Computed values

| Formula | Symmetry | Functional | Remark | E_f [eV per atom] |
|---|---|---|---|---|
| Lu3HfN4 | Cmmm | MS-PBEl | - | -1.7 |
| SiGe3 | P3m1 | LAK | doubtful: it includes the strain energy of another functional's geometry | 0.0 |
| CdGePAs | Pc | PET-OMAD-S (machine-learned potential) | - | -0.1 |
| Rb3RhH6 | Fm-3m | PET-OMat-S (machine-learned potential) | - | -0.3 |